Task: estimate the evGW@r2SCAN result for Cu<sub>2</sub>GeS<sub>2</sub>Te (space group Imm2, no. 44).
Answer: calculated smallest direct gap 0.797 eV